- 4H-carborundum, pair made of a H interstitial defect and a native C interstitial (H_i–C_i), total magnetic moment 1 μB for q = 0 and 0 μB for q = -1, metastable configuration at q = -1: HISS + one-dimensional multiphonon theory with HSE06 coupling (remark: such values missed their lab check badly, and real capture can be far faster) electron-capture cross section of the 0 charge state at room temperature, direct multiphonon process 5.4e-16 cm²
- Si on Hf's site near the interface of monoclinic HfO2(001) on amorphous SiO2, distance from interface 1 into m-HfO2: 1.3 Å, site bonded to 7 oxygen atoms: TASK (remark: one site in one model; involves a charge at which the stack's own anions bond to each other; the same calculation in HSE06 missed its lab check) effective correlation energy U for defect charge q = +1 -0.14 eV